{"compound": "RbIn2ClBr2", "space_group": "No. 139", "method": "GW (G0W0 from r2SCAN)", "computed band gap [eV]": 3.1}
{"compound": "NaCu2PSe4", "space_group": "No. 121", "method": "vdW-DF-cx", "volume [Å³ per atom]": 22}
{"compound": "Ti4MoWC4", "space_group": "No. 6", "method": "DFT-PBEsol", "longitudinal speed of sound in a polycrystal [km/s]": 7.414, "transverse speed of sound in a polycrystal [km/s]": 4.141, "elastic Debye temperature [K]": 610.2}
{"compound": "iron diboride", "space_group": "No. 62", "system": "under 5 GPa", "method": "PBEsol+DMFT", "largest lasting moment of a d shell in the paramagnet [μB]": 0.039, "largest instantaneous moment of a d shell [μB]": 1.643}
{"compound": "Hg3As2Cl2", "space_group": "No. 2", "method": "rVV10", "mean electron effective mass [electron masses]": 0.26}
{"compound": "Cs3NaSe", "space_group": "No. 221", "method": "SOGGA", "bulk modulus [GPa]": 8}
{"compound": "cinnabar-type HgSe", "space_group": "P3121", "system": "on the lattice of CdSe", "method": "PET-MAD-S 1.6 (machine-learned potential)", "highest zone-centre vibration of the computed cell [cm⁻¹]": 225.0}
{"compound": "TaGe", "space_group": "No. 156", "method": "DFT (LDA)", "density of states within about 0.2 eV of the Fermi level [states/eV per atom]": 0.667}